Calculated properties

B2 Zr1 (P6/mmm), vacancy-mediated scandium diffusion, Zr-site substitutional–vacancy pair, vacancy also on the Zr site; PBEsol on r2SCAN geometries (remark: the same calculation in r2SCAN missed its lab check; may not be converged with the cell's size); diffusion activation energy at constant vacancy concentration 6.20 eV
Al1 N1 Ti2 (P63/mmc), vacancy-mediated antimony diffusion, Al-site substitutional–vacancy pair, vacancy also on the Al site; optB86b-vdW on r2SCAN geometries (remark: not checked against measurements); E_b(solute–vacancy), with E_b > 0 for attraction 0.40 eV
Ni interstitial in a-AlN, defect charge 0, ensemble average over cells; HSE06 on r2SCAN geometries (remark: not checked against measurements; a learned potential made the glass; an electronic state is unsure; a lower path may be missing); energy barrier to migrate 10 Å from the most stable site 2.69 eV
indium zinc oxide (amorphous, 1 In per 2 Zn), O atom (neighbours Zn at 2.07 Å (which has 3 O), Zn at 2.07 Å (4 O), Zn at 2.11 Å (5 O), Zn at 2.13 Å (5 O), Zn at 2.32 Å (5 O); 2.67 Å from the defect) at an O vacancy (charge 0; the missing O was bonded to 4 Zn; nearest metals Zn at 1.4 Å, Zn at 1.6 Å, Zn at 1.7 Å, Zn at 2.3 Å and Zn at 3.1 Å); r2SCAN ΔSCF (remark: not checked against measurements; a learned potential made the glass); ΔBE(O 1s) relative to the O mean in the defect-free film -0.18 eV
wurtzite AlN with Be on 8.33% of the cation sites and Ti on 8.33% of the cation sites, stress-free, one quasi-random Al40Be4Ti4N48 cell, lowest unconstrained path found for polarization reversal in 48 formula units; HSE06 on r2SCAN+rVV10 geometries; calculated band gap (at the transition state) 3.19 eV
low-cristobalite SiO2 (101) facet terminated by single silanols at 4.9/nm², C atom (in CH3AlClO3; bonded to 2 H, O and Al) of the adsorbed product of the step O-AlMeCl* + O3 → O-AlCl(CH2-OOOH)* (earlier: AlMe2Cl monomer binds at O-H and loses Me as CH4), adsorbed at a surface density of 0.61 × 10¹⁴ per cm²; PBEsol ΔSCF on r2SCAN+rVV10 geometries (remark: its lab check passed, but had no case like this; the product may have lower forms); binding energy E_b of the carbon 1s level with respect to the vacuum level of the surface without adsorbates (calibrated to one measured line) 291.10 eV
InAs (F-43m), in shear on (111) along [1-10], other stresses relaxed; r2SCAN; bond distance r_In–As (bond with the largest elongation, shear strain 17.5%) 2.671 Å; bond distance r_In–As (bond with the largest elongation, shear strain 21%) 2.681 Å; bond distance r_In–As (bond with the largest elongation, shear strain 24.5%) 2.693 Å; bond distance r_In–As (bond with the largest elongation, shear strain 28%) 2.706 Å; bond distance r_In–As (bond with the largest elongation, shear strain 31.5%) 2.719 Å; bond distance r_In–As (bond with the largest elongation, shear strain 35%) 2.732 Å
8-cation-layer α-Al2O3(01-12) slab (corundum, R-3c) in vacuum, p(2×2), bare surfaces, 1 La_Al per 97 Å² cell in the top cation layer, hkl on a = 4.8, b = 4.8, c = 13.0 Å; LDA on r2SCAN+rVV10 geometries (remark: the same calculation in r2SCAN+rVV10 missed its lab check); segregation energy relative to the film center (negative if favorable) -4.314 eV per La
hydroxylated wurtzite ZnO(0001), with 5.6 bridging OH per nm², ordered monolayer of the silanetriol C18H40O3Si (O-H* + R-Si(OH)3 → O-Si(OH)2R* + H2O, R = octadecyl), 2-molecule cell, 3.7 molecules/nm²; r2SCAN+rVV10 on rev-vdW-DF2 geometries (remark: not checked against measurements; the polar slab has an unscreened field; the silanes aren't cross-linked; protons moved, so the layer isn't quite the equation's product; includes a rearrangement of the surface); ΔE_rxn per molecule (vs uncoated surface + gas, negative if favourable) -3.04 eV
gas-phase ligand-exchange reaction WOF4 + SiH2Cl2 → WH(O)F3 + SiHCl2F; transition-state theory with Eckart tunneling on PW6B95-D3(BJ)//ωB97X-D3(BJ) (ωB97X-V for some structures) (remark: not checked against measurements); log10 k at 100 °C (high-pressure limit, k in cm³ molecule⁻¹ s⁻¹) -24.7; log10 k at 200 °C (high-pressure limit, k in cm³ molecule⁻¹ s⁻¹) -22.6; log10 k at 300 °C (high-pressure limit, k in cm³ molecule⁻¹ s⁻¹) -21.2; log10 k at 400 °C (high-pressure limit, k in cm³ molecule⁻¹ s⁻¹) -20.2
amorphous HfO2 with 6.7 OH per nm², Zr atom (in Cl3Zr; bonded to 3 Cl, and to 2 O of the surface) of the adsorbed product of the step O-H* + ZrCl4 → O-ZrCl3* + HCl, coverage 0.84 per nm²; HSE06 ΔSCF on r2SCAN+rVV10 geometries (remark: not checked against measurements; one small patch, and a learned potential made the glass; the product may have lower forms; less sure for a transition metal in a compound); shift in Zr 3d5/2 core ionisation energy relative to zirconium attached to 4 Cl in ZrCl4 gas -2.90 eV
hydroxylated alpha-phase Al2O3 (0001) with 15.3 × 10¹⁴ bridging OH groups per cm², C atom (in C10H14IrO4; bonded to 3 H and C; C-C 1.52 Å; one of 2 alike) of the adsorbed product of the step O-H* + Ir(acac)3 → O-Ir(acac)2* + Hacac, adsorbed at a surface density of 0.73 × 10¹⁴ per cm²; r2SCAN ΔSCF on r2SCAN+rVV10 geometries (remark: not checked against measurements; the product may have lower forms); core-level C 1s binding-energy shift (relative to C bonded to 3 H and C in gaseous Ir(acac)3) -1.34 eV; initial-state part of the C 1s shift (relative to C bonded to 3 H and C in gaseous Ir(acac)3) -0.72 eV; final-state (screening) part of the C 1s shift (relative to C bonded to 3 H and C in gaseous Ir(acac)3) -0.62 eV
indium gallium oxide (amorphous, 2 In per 1 Ga), Ga atom (with a share of the trapped electrons; neighbours O at 1.90, 1.91, 2.07 and 2.12 Å; nearest metal Ga at 2.60 Å; 1.85 Å from the defect) at an O vacancy holding one H (charge -1; as H on metal; the missing O was bonded to 1 In and 2 Ga; nearest metals Ga at 1.8 Å, Ga at 2.0 Å, In at 2.4 Å, Ga at 2.8 Å and In at 3.1 Å); LAK ΔSCF on r2SCAN geometries (remark: not checked against measurements; a learned potential made the glass; it may ionize in a larger cell; metals trap two of the electrons, and in HSE06 such forms are almost never as stable as charge +1; without the cell's charged background, about 0.2 eV higher per unit of positive charge); ΔBE(Ga 2p) relative to the Ga mean in the defect-free film -0.64 eV
monoclinic ZrO2, magnesium dopant on a zirconium site adjacent to a niobium dopant on a zirconium site, lowest-energy structure taken separately for each charge; DD-r2SCAN (remark: the supercell may bias an open shell's anisotropy; not checked against measurements); strain derivative of the defect formation energy, dE_f/dε, for biaxial tension in the (001) plane, q = -2, E_F at the VBM -3 meV/%; ∂E_form/∂ε for [100] uniaxial loading with free lateral relaxation, tensile strain positive, charge -2, Fermi energy at the VBM -79 meV/%
the aqueous oxidation of the Ge-Si bond of Ge(OH)F2-SiH3 (a cluster model of SiGe) by peracetic acid, 3 further explicit waters, etchant at 1 mol/L, multistep oxidation; ωB97M-V/SMD//B3LYP-D4 (remark: this method missed its lab check); E_el(reactant complex) − E_el(separated reactants) -39.8 kJ mol⁻¹; electronic energy of the first intermediate relative to the separated reactants (with the bond broken and nothing in its place) -73.3 kJ/mol; electronic energy ΔE of the second TS (transfer of 2 H) measured from the separated reactants -68.9 kJ mol⁻¹; electronic energy of the second intermediate relative to the separated reactants (with the bond broken and nothing in its place) -94.3 kJ/mol; electronic energy of the third transition state relative to the separated reactants (2 Ge-O bonds form, O-O breaks and H transfer) -31.4 kJ/mol; electronic energy of the post-reaction complex with respect to the separated reactants -501.4 kJ mol⁻¹
4H-SiC, chlorine dopant on a carbon site adjacent to a nitrogen dopant on a carbon site, lowest-energy structure taken separately for each charge; r2SCAN (remark: not checked against measurements); ε(+/0) − E_v 2.12 eV; pressure derivative of the (+1/0) level position above the valence-band maximum 6 meV/GPa; shift per unit pressure of the (+1/0) trap depth measured from the conduction band edge, E_C − E_T -4 meV/GPa